r2SCAN gives Zr2CoZn in P4/mmm an interband ε_2 at 0.5 eV of 32, an interband ε_2 at 0.75 eV of 52, an interband ε_2 at 1 eV of 39, an interband ε_2 at 1.25 eV of 22, an interband ε_2 at 1.5 eV of 20 and an interband ε_2 at 2 eV of 22. r2SCAN predicts that stillwellite-type BaBPO5 has a first-neighbor distance r(B–O) of 1.44 Å, a first-neighbor distance r(P–O) of 1.50 Å and a first-neighbor distance r(Ba–O) of 2.68 Å. r²SCAN+rVV10 predicts that BaBi3Sb in P-1 has an antimony 5s occupation number per atom of 1.8, a normalized first moment of the occupied Sb 5s projected density of states about E_F of -8.97 eV, an antimony 5p occupation number per atom of 3.7 and a normalized first moment of the occupied Sb 5p projected density of states about E_F of -2.37 eV. r2SCAN gives K2IrTa3O12 in R-3m a D(E_F) with spin-orbit interaction of 0.15 per eV per atom and a spin-orbit-corrected cohesive energy E_coh of 5.92 eV per atom.